Calculated properties

DFT (PBEsol) gives Ba2VInAl2S8 [P-42m] a volume of 26 Å³/atom. r²SCAN+SOC gives PtPd2Au [P4/mmm] a volume of 16 Å³/atom.